Simulation summary

## oxygen vacancy (V_O) in the vicinity of the β-Ga₂O₃(2̄01)/amorphous Al₂O₃ interface, at a depth of 1.0 Å in amorphous Al₂O₃ from interface 2, 3-fold coordinated by Al
DFT-HSE06 results
remark: one site in one model; shallow levels aren't counted; a lower structure may be missing
stable charge across the gap of β-Ga2O3: 2 e